DFT results

compound, symmetry, functional, result
RbPaNb₂O₈, P3̄m1, DFT (r2SCAN), theoretical least direct gap 3.83 eV; theoretical band gap with spin-orbit coupling 3.65 eV
BiPtAlO6, P-31c, DFT (r2SCAN), "electrons per atom (filled shells, Bi 6s) 1.2; band centre from the Fermi level (filled shells, Bi 6s) -9.89 eV; electrons per atom (filled shells, Bi 6p) 1.1; band centre from the Fermi level (filled shells, Bi 6p) -5.36 eV; electrons per atom (filled shells, Pt 5d) 7.5; band centre from the Fermi level (filled shells, Pt 5d) -4.14 eV"